Simulation summary

Task: estimate the HSE06 result for FeCo2PtN in #123.
Answer: volume 11.5 Å³/atom

Q: What does PBEsol give for SrCaZn2Cl8 in #82?
A: The volume is 23.6 Å³/atom.